Relaxed structures from a DFT study of these cases:
- atomic B on the Cu(100) surface; 1.7 B atoms/nm²
- subsurface interstitial B under the Cu(100) surface; 1.7 B atoms/nm²
- inward diffusion of B at the Cu(100) surface; 1.7 B atoms/nm²
- outward diffusion of B at the Cu(100) surface; 1.7 B atoms/nm²
- the transition state for diffusion of B into the Cu(100) surface; 1.7 B atoms/nm²

They can include metastable forms, forms that only their symmetry keeps from distorting, and reference structures, such as a clean host or a free molecule. Many lattices were held, and may come from another functional. Learned potentials proposed many of the starting structures, and made any amorphous part.

A slab (1 B and 63 Cu atoms), relaxed in rev-vdW-DF2 with the first 18 atoms held:
64
Lattice="7.6515 0 0 0 7.6515 0 0 0 24.3" pbc="T T F"
Cu 1.275 1.275 5.5
Cu 3.826 1.275 5.5
Cu 6.376 1.275 5.5
Cu 1.275 3.826 5.5
Cu 3.826 3.826 5.5
Cu 6.376 3.826 5.5
Cu 1.275 6.376 5.5
Cu 3.826 6.376 5.5
Cu 6.376 6.376 5.5
Cu 0 0 7.303
Cu 2.55 0 7.303
Cu 5.101 0 7.303
Cu 0 2.55 7.303
Cu 2.55 2.55 7.303
Cu 5.101 2.55 7.303
Cu 0 5.101 7.303
Cu 2.55 5.101 7.303
Cu 5.101 5.101 7.303
Cu 1.276 1.276 9.113
Cu 3.824 1.276 9.113
Cu 6.376 1.274 9.113
Cu 1.276 3.824 9.113
Cu 3.824 3.824 9.113
Cu 6.375 3.827 9.113
Cu 1.274 6.376 9.113
Cu 3.827 6.375 9.113
Cu 6.376 6.376 9.108
Cu 0.001 0.001 10.912
Cu 5.099 0.001 10.912
Cu 2.549 2.549 10.922
Cu 5.101 2.549 10.92
Cu 7.649 2.549 10.92
Cu 0.001 5.099 10.912
Cu 2.549 5.101 10.92
Cu 5.099 5.099 10.912
Cu 2.549 7.649 10.92
Cu 1.273 1.273 12.726
Cu 3.824 1.274 12.726
Cu 6.374 1.273 12.721
Cu 1.274 3.824 12.726
Cu 3.824 3.824 12.726
Cu 6.374 3.825 12.722
Cu 1.273 6.374 12.721
Cu 3.825 6.374 12.722
Cu 6.374 6.374 12.707
Cu 2.547 2.547 14.534
Cu 5.096 2.547 14.527
Cu 7.65 2.547 14.527
Cu 2.547 5.096 14.527
Cu 5.104 5.104 14.52
Cu 7.643 5.105 14.52
Cu 5.105 7.643 14.52
Cu 7.643 7.643 14.519
Cu 2.547 7.65 14.527
Cu 6.371 1.272 16.286
Cu 6.371 3.828 16.286
Cu 1.272 6.371 16.286
Cu 3.828 6.371 16.286
Cu 6.375 6.375 16.289
Cu 1.196 1.196 16.361
Cu 3.894 1.197 16.359
Cu 1.197 3.893 16.359
Cu 3.893 3.893 16.358
B 2.545 2.545 16.801

A slab (1 B and 63 Cu atoms), relaxed in rev-vdW-DF2 with the first 18 atoms held:
64
Lattice="7.6515 0 0 0 7.6515 0 0 0 24.3" pbc="T T F"
Cu 1.275 1.275 5.5
Cu 3.826 1.275 5.5
Cu 6.376 1.275 5.5
Cu 1.275 3.826 5.5
Cu 3.826 3.826 5.5
Cu 6.376 3.826 5.5
Cu 1.275 6.376 5.5
Cu 3.826 6.376 5.5
Cu 6.376 6.376 5.5
Cu 0 0 7.303
Cu 2.55 0 7.303
Cu 5.101 0 7.303
Cu 0 2.55 7.303
Cu 2.55 2.55 7.303
Cu 5.101 2.55 7.303
Cu 0 5.101 7.303
Cu 2.55 5.101 7.303
Cu 5.101 5.101 7.303
Cu 1.276 1.274 9.111
Cu 3.821 1.275 9.107
Cu 6.381 1.275 9.107
Cu 1.276 3.825 9.112
Cu 3.821 3.825 9.108
Cu 6.381 3.825 9.108
Cu 1.276 6.375 9.118
Cu 3.823 6.375 9.115
Cu 6.38 6.375 9.115
Cu 0.006 0.009 10.93
Cu 2.548 0.008 10.93
Cu 5.103 0.014 10.899
Cu 0.004 2.548 10.912
Cu 2.549 2.548 10.912
Cu 5.103 2.548 10.9
Cu 0.006 5.09 10.93
Cu 2.548 5.089 10.93
Cu 5.103 5.085 10.899
Cu 3.833 1.306 12.73
Cu 6.374 1.306 12.73
Cu 1.277 3.786 12.75
Cu 3.833 3.786 12.73
Cu 6.374 3.786 12.73
Cu 1.278 6.373 12.72
Cu 3.849 6.373 12.674
Cu 6.358 6.373 12.675
Cu 1.277 1.307 12.75
Cu 2.615 5.095 14.456
Cu 5.103 5.094 14.473
Cu 7.591 5.095 14.457
Cu 2.615 7.65 14.457
Cu 5.103 7.649 14.475
Cu 7.592 7.65 14.458
Cu 5.104 2.545 14.647
Cu 0.009 2.545 14.698
Cu 2.547 2.545 14.698
B 1.278 6.371 15.426
Cu 1.278 0.935 16.308
Cu 1.278 4.155 16.306
Cu 3.851 1.094 16.353
Cu 6.356 1.094 16.353
Cu 3.851 3.996 16.351
Cu 6.356 3.996 16.352
Cu 5.106 6.37 16.6
Cu 2.713 6.37 16.783
Cu 7.498 6.37 16.786

A slab (1 B and 63 Cu atoms), relaxed in rev-vdW-DF2 with the first 18 atoms held:
64
Lattice="7.6515 0 0 0 7.6515 0 0 0 24.3" pbc="T T F"
Cu 1.275 1.275 5.5
Cu 3.826 1.275 5.5
Cu 6.376 1.275 5.5
Cu 1.275 3.826 5.5
Cu 3.826 3.826 5.5
Cu 6.376 3.826 5.5
Cu 1.275 6.376 5.5
Cu 3.826 6.376 5.5
Cu 6.376 6.376 5.5
Cu 0 0 7.303
Cu 2.55 0 7.303
Cu 5.101 0 7.303
Cu 0 2.55 7.303
Cu 2.55 2.55 7.303
Cu 5.101 2.55 7.303
Cu 0 5.101 7.303
Cu 2.55 5.101 7.303
Cu 5.101 5.101 7.303
Cu 1.275 1.275 9.11
Cu 3.826 1.272 9.109
Cu 6.38 1.272 9.107
Cu 1.276 3.827 9.115
Cu 3.825 3.826 9.113
Cu 6.379 3.826 9.109
Cu 1.275 6.377 9.114
Cu 3.825 6.375 9.115
Cu 6.377 6.376 9.11
Cu 2.547 0.005 10.925
Cu 5.108 0.004 10.914
Cu 7.647 0.004 10.923
Cu 2.553 2.542 10.903
Cu 5.115 2.536 10.905
Cu 7.647 2.543 10.914
Cu 2.549 5.103 10.927
Cu 5.11 5.098 10.903
Cu 7.647 5.104 10.925
Cu 1.27 1.287 12.738
Cu 3.835 1.272 12.729
Cu 1.265 3.808 12.697
Cu 3.859 3.792 12.682
Cu 6.38 3.817 12.729
Cu 1.254 6.397 12.722
Cu 3.844 6.386 12.696
Cu 6.365 6.381 12.737
Cu 6.391 1.261 12.761
Cu 2.592 5.06 14.369
Cu 2.511 0.041 14.54
Cu 2.59 2.574 14.531
Cu 5.077 5.061 14.529
Cu 7.609 5.141 14.541
Cu 5.138 2.514 14.554
Cu 0.029 2.583 14.554
Cu 0.014 7.638 14.629
Cu 5.069 7.623 14.553
B 1.467 6.184 15.641
Cu 3.862 1.236 16.315
Cu 3.876 3.778 16.318
Cu 6.416 3.789 16.316
Cu 1.35 4.17 16.324
Cu 3.475 6.302 16.327
Cu 6.419 1.23 16.371
Cu 1.331 1.641 16.406
Cu 5.998 6.318 16.41
Cu 0.541 7.1 17.088

A slab (1 B and 63 Cu atoms), relaxed in rev-vdW-DF2 with the first 18 atoms held:
64
Lattice="7.6515 0 0 0 7.6515 0 0 0 24.3" pbc="T T F"
Cu 1.275 1.275 5.5
Cu 3.826 1.275 5.5
Cu 6.376 1.275 5.5
Cu 1.275 3.826 5.5
Cu 3.826 3.826 5.5
Cu 6.376 3.826 5.5
Cu 1.275 6.376 5.5
Cu 3.826 6.376 5.5
Cu 6.376 6.376 5.5
Cu 0 0 7.303
Cu 2.55 0 7.303
Cu 5.101 0 7.303
Cu 0 2.55 7.303
Cu 2.55 2.55 7.303
Cu 5.101 2.55 7.303
Cu 0 5.101 7.303
Cu 2.55 5.101 7.303
Cu 5.101 5.101 7.303
Cu 1.277 1.277 9.114
Cu 3.826 1.276 9.11
Cu 6.378 1.275 9.115
Cu 1.276 3.826 9.11
Cu 3.822 3.822 9.107
Cu 6.376 3.823 9.109
Cu 1.276 6.378 9.115
Cu 3.823 6.376 9.109
Cu 6.377 6.377 9.113
Cu 0.005 0.004 10.927
Cu 2.557 0.005 10.925
Cu 0.005 2.556 10.925
Cu 2.555 2.555 10.923
Cu 5.096 2.555 10.912
Cu 2.554 5.096 10.913
Cu 5.089 5.088 10.905
Cu 7.65 5.095 10.903
Cu 5.096 7.649 10.903
Cu 1.3 1.299 12.721
Cu 3.843 1.283 12.736
Cu 6.363 1.288 12.695
Cu 1.282 3.842 12.736
Cu 6.368 3.824 12.727
Cu 6.347 6.346 12.681
Cu 1.289 6.362 12.697
Cu 3.824 6.369 12.727
Cu 3.811 3.812 12.76
Cu 7.614 7.613 14.368
Cu 2.6 0.043 14.54
Cu 0.042 2.594 14.537
Cu 7.614 5.128 14.53
Cu 5.13 7.615 14.526
Cu 2.54 2.539 14.628
Cu 5.135 2.526 14.551
Cu 2.526 5.134 14.555
Cu 5.066 5.067 14.552
B 1.092 1.084 15.637
Cu 6.742 1.206 16.332
Cu 6.341 3.79 16.314
Cu 3.792 6.344 16.315
Cu 6.331 6.336 16.318
Cu 1.207 6.718 16.321
Cu 4.223 1.216 16.415
Cu 3.786 3.782 16.369
Cu 1.218 4.176 16.4
Cu 2.025 1.987 17.088

A slab (1 B and 63 Cu atoms), relaxed in rev-vdW-DF2 with the first 18 atoms held:
64
Lattice="7.6515 0 0 0 7.6515 0 0 0 24.3" pbc="T T F"
Cu 1.275 1.275 5.5
Cu 3.826 1.275 5.5
Cu 6.376 1.275 5.5
Cu 1.275 3.826 5.5
Cu 3.826 3.826 5.5
Cu 6.376 3.826 5.5
Cu 1.275 6.376 5.5
Cu 3.826 6.376 5.5
Cu 6.376 6.376 5.5
Cu 0 0 7.303
Cu 2.55 0 7.303
Cu 5.101 0 7.303
Cu 0 2.55 7.303
Cu 2.55 2.55 7.303
Cu 5.101 2.55 7.303
Cu 0 5.101 7.303
Cu 2.55 5.101 7.303
Cu 5.101 5.101 7.303
Cu 1.274 1.274 9.115
Cu 3.824 1.275 9.113
Cu 6.378 1.275 9.109
Cu 1.274 3.826 9.11
Cu 3.825 3.829 9.109
Cu 6.378 3.83 9.107
Cu 1.273 6.375 9.114
Cu 3.824 6.376 9.116
Cu 6.376 6.376 9.11
Cu 5.108 0.003 10.903
Cu 2.55 2.556 10.902
Cu 5.113 2.564 10.905
Cu 7.644 2.556 10.913
Cu 2.544 5.095 10.924
Cu 5.106 5.098 10.913
Cu 7.644 5.096 10.922
Cu 2.546 7.648 10.926
Cu 7.643 7.647 10.925
Cu 1.26 1.29 12.694
Cu 3.854 1.306 12.681
Cu 6.376 1.284 12.727
Cu 1.267 3.81 12.736
Cu 3.829 3.828 12.726
Cu 1.249 6.353 12.719
Cu 3.838 6.364 12.695
Cu 6.359 6.37 12.736
Cu 6.387 3.842 12.761
Cu 2.583 0.038 14.367
Cu 5.07 0.038 14.526
Cu 2.585 2.523 14.53
Cu 2.503 5.055 14.539
Cu 7.606 7.612 14.538
Cu 0.024 2.519 14.551
Cu 5.133 2.586 14.552
Cu 0.006 5.116 14.63
Cu 5.061 5.127 14.552
B 1.46 6.564 15.641
Cu 1.345 0.924 16.329
Cu 3.872 1.318 16.318
Cu 6.411 1.31 16.314
Cu 3.857 3.861 16.315
Cu 3.473 6.448 16.325
Cu 1.325 3.459 16.405
Cu 6.413 3.869 16.368
Cu 6.002 6.437 16.402
Cu 0.541 5.651 17.093

A slab (1 B and 63 Cu atoms), relaxed in rev-vdW-DF2 with the first 18 atoms held:
64
Lattice="7.6515 0 0 0 7.6515 0 0 0 24.3" pbc="T T F"
Cu 1.275 1.275 5.5
Cu 3.826 1.275 5.5
Cu 6.376 1.275 5.5
Cu 1.275 3.826 5.5
Cu 3.826 3.826 5.5
Cu 6.376 3.826 5.5
Cu 1.275 6.376 5.5
Cu 3.826 6.376 5.5
Cu 6.376 6.376 5.5
Cu 0 0 7.303
Cu 2.55 0 7.303
Cu 5.101 0 7.303
Cu 0 2.55 7.303
Cu 2.55 2.55 7.303
Cu 5.101 2.55 7.303
Cu 0 5.101 7.303
Cu 2.55 5.101 7.303
Cu 5.101 5.101 7.303
Cu 1.277 1.274 9.111
Cu 3.824 1.274 9.111
Cu 6.376 1.276 9.112
Cu 1.275 3.825 9.113
Cu 3.828 3.825 9.112
Cu 6.377 3.826 9.107
Cu 1.277 6.377 9.112
Cu 3.825 6.377 9.112
Cu 6.376 6.375 9.112
Cu 5.103 -0.001 10.918
Cu 7.65 -0.001 10.919
Cu 0.003 2.547 10.91
Cu 2.551 2.549 10.917
Cu 5.101 2.547 10.909
Cu 0.002 5.102 10.909
Cu 2.551 5.099 10.917
Cu 5.101 5.102 10.908
Cu 2.55 7.651 10.919
Cu 1.276 1.274 12.722
Cu 3.827 1.274 12.722
Cu 6.377 1.275 12.718
Cu 1.276 3.824 12.717
Cu 3.829 3.824 12.715
Cu 6.378 3.825 12.703
Cu 1.276 6.373 12.721
Cu 3.827 6.373 12.72
Cu 6.377 6.373 12.718
Cu 0.004 -0.001 14.524
Cu 2.553 2.545 14.521
Cu 5.109 2.553 14.515
Cu 7.648 2.552 14.517
Cu 2.553 5.1 14.522
Cu 5.107 5.094 14.515
Cu 7.648 5.093 14.515
Cu 2.554 7.648 14.526
Cu 5.102 7.65 14.522
Cu 6.379 1.276 16.282
Cu 1.276 3.82 16.279
Cu 3.834 3.821 16.279
Cu 6.376 3.825 16.282
Cu 6.38 6.368 16.279
Cu 1.209 1.345 16.356
Cu 3.899 1.343 16.353
Cu 1.209 6.299 16.35
Cu 3.9 6.299 16.356
B 2.553 7.646 16.808

A slab (1 B and 63 Cu atoms), relaxed in rev-vdW-DF2 with the first 18 atoms held:
64
Lattice="7.6515 0 0 0 7.6515 0 0 0 24.3" pbc="T T F"
Cu 1.275 1.275 5.5
Cu 3.826 1.275 5.5
Cu 6.376 1.275 5.5
Cu 1.275 3.826 5.5
Cu 3.826 3.826 5.5
Cu 6.376 3.826 5.5
Cu 1.275 6.376 5.5
Cu 3.826 6.376 5.5
Cu 6.376 6.376 5.5
Cu 0 0 7.303
Cu 2.55 0 7.303
Cu 5.101 0 7.303
Cu 0 2.55 7.303
Cu 2.55 2.55 7.303
Cu 5.101 2.55 7.303
Cu 0 5.101 7.303
Cu 2.55 5.101 7.303
Cu 5.101 5.101 7.303
Cu 1.265 1.285 9.106
Cu 3.836 1.285 9.106
Cu 6.376 1.271 9.12
Cu 1.279 3.825 9.121
Cu 3.82 3.825 9.12
Cu 6.375 3.825 9.105
Cu 1.265 6.366 9.105
Cu 3.836 6.366 9.105
Cu 6.376 6.38 9.12
Cu 2.549 7.65 10.836
Cu 2.549 2.557 10.942
Cu 5.114 2.564 10.924
Cu 7.635 2.563 10.925
Cu 2.549 5.092 10.942
Cu 5.113 5.087 10.924
Cu 7.635 5.086 10.925
Cu 7.642 7.65 10.943
Cu 5.109 7.65 10.942
Cu 6.374 1.286 12.783
Cu 1.171 1.376 12.79
Cu 3.928 1.377 12.788
Cu 1.262 3.823 12.783
Cu 3.837 3.824 12.783
Cu 6.374 3.824 12.785
Cu 1.172 6.27 12.791
Cu 3.927 6.271 12.79
Cu 6.374 6.362 12.783
B 2.549 7.65 12.821
Cu 2.549 2.55 14.63
Cu 5.114 2.563 14.648
Cu 7.632 2.562 14.647
Cu 2.547 5.087 14.632
Cu 5.113 5.083 14.648
Cu 7.632 5.083 14.648
Cu 5.104 7.649 14.63
Cu 7.643 7.648 14.63
Cu 2.547 7.643 14.795
Cu 1.252 1.291 16.429
Cu 3.847 1.29 16.428
Cu 6.375 1.274 16.397
Cu 1.273 3.817 16.397
Cu 3.822 3.818 16.398
Cu 6.373 3.824 16.427
Cu 1.251 6.347 16.429
Cu 3.846 6.348 16.429
Cu 6.373 6.376 16.397

A slab (1 B and 63 Cu atoms), relaxed in rev-vdW-DF2 with the first 18 atoms held:
64
Lattice="7.6515 0 0 0 7.6515 0 0 0 24.3" pbc="T T F"
Cu 1.275 1.275 5.5
Cu 3.826 1.275 5.5
Cu 6.376 1.275 5.5
Cu 1.275 3.826 5.5
Cu 3.826 3.826 5.5
Cu 6.376 3.826 5.5
Cu 1.275 6.376 5.5
Cu 3.826 6.376 5.5
Cu 6.376 6.376 5.5
Cu 0 0 7.303
Cu 2.55 0 7.303
Cu 5.101 0 7.303
Cu 0 2.55 7.303
Cu 2.55 2.55 7.303
Cu 5.101 2.55 7.303
Cu 0 5.101 7.303
Cu 2.55 5.101 7.303
Cu 5.101 5.101 7.303
Cu 1.278 1.277 9.107
Cu 3.824 1.276 9.112
Cu 6.369 1.277 9.107
Cu 1.278 3.828 9.107
Cu 3.824 3.827 9.112
Cu 6.369 3.828 9.107
Cu 1.277 6.377 9.115
Cu 3.824 6.377 9.119
Cu 6.371 6.377 9.115
Cu 2.549 0.014 10.93
Cu 5.093 0.013 10.929
Cu 7.647 0.02 10.898
Cu 2.547 2.553 10.911
Cu 5.095 2.552 10.911
Cu 7.647 2.554 10.899
Cu 2.549 5.092 10.93
Cu 5.093 5.091 10.93
Cu 7.647 5.089 10.897
Cu 1.264 1.318 12.729
Cu 3.819 1.316 12.749
Cu 6.372 1.314 12.728
Cu 1.261 3.797 12.73
Cu 6.372 3.794 12.73
Cu 1.246 6.381 12.673
Cu 3.818 6.379 12.712
Cu 6.388 6.38 12.673
Cu 3.818 3.793 12.75
Cu 2.477 0.005 14.45
Cu 5.151 0.003 14.452
Cu 7.64 0.008 14.47
Cu 2.482 5.104 14.452
Cu 5.15 5.106 14.455
Cu 7.64 5.109 14.476
Cu 7.639 2.556 14.649
Cu 2.547 2.553 14.702
Cu 5.083 2.553 14.704
B 3.812 6.388 15.436
Cu 3.811 0.924 16.307
Cu 1.24 4.007 16.349
Cu 3.813 4.169 16.306
Cu 1.24 1.099 16.351
Cu 6.385 1.092 16.352
Cu 6.385 4.01 16.351
Cu 7.625 6.394 16.604
Cu 2.362 6.368 16.775
Cu 5.239 6.375 16.794
